First-principles data

formula  symmetry  system  theory  remark  result
an adatom of F on free-standing monolayer arsenene (buckled honeycomb)  -  -  rev-vdW-DF2  not checked against measurements  binding energy of the free neutral atom to the sheet (positive if bound) 2.99 eV
bare (100) face of TiN vs. amorphous SiO2 with 4.1 OH per nm²  -  initial uptake of MoCl5 after the inhibitor butanal (100 Pa; a layer with a one-molecule gap in each cell wherever it stays), 10 Pa precursor partial pressure  transition-state theory on rev-vdW-DF2//r2SCAN+rVV10 (no better than guessing on published processes)  this method missed its lab check on sticking probabilities; first steps on ideal surfaces, not a film's selectivity; one patch of a glass that a learned potential made; the slab has a lower form; this approach missed its lab check on selectivity; uptake on SiO2 may be too low; uptake on TiN(100) may be too high  lg of the uptake rate on TiN(100) relative to that on SiO2, at 250 °C 2.0; lg of the uptake rate on TiN(100) relative to that on SiO2, at 400 °C 2.4
clean Si(001)-(2×1) with its surface layer replaced by Ge  -  reaction Ge2H6(g) → GeH3* + GeH3* (dissociative adsorption; the two halves go to facing atoms of two dimer rows) at whichever two nearby dimer atoms give the lowest path (bare Ge and bare Ge), cell cross-section 2.36 nm² parallel to the surface  RPBE//r2SCAN+rVV10  not checked against measurements  binding energy before reaction (negative if bound) 0.15 eV; ΔE_rxn from the separated reactants to the product -0.55 eV; product energy referenced to the separated reactants, at the energetically preferred site found -1.09 eV
rutile TiO2  P42/mnm  interstitial H next to interstitial H, charge +1, spin 1/2, about C1 symmetry, nucleus: O with 3 Ti at 1.89 to 2.04 Å, 2.04 Å from the atom with the most spin  r2SCAN on HSE06 geometries  this charge is never the stable one  ¹⁷O nuclear quadrupole coupling e²Qq/h 1.23 MHz; ∫(ρ↑ − ρ↓) dV over the atom's Voronoi cell 0.009 electrons